Calculations on Cd2 K2 O1 Se2 in #12 with HSE06 yield a mean K–neighbor distance (2 nearest neighbors) of 2.874 Å.
With r²SCAN, we obtain for At2 Cs2 K1 Na1 O1 in #71 a mean K–neighbor distance (2 nearest neighbors) of 2.961 Å.